Calculated properties

DFT-LDA predicts that Ti2V2SSe7 (P3m1, No. 156) (remark: doubtful: it includes the strain energy of another functional's geometry) has a ΔHf of -0.94 eV atom⁻¹.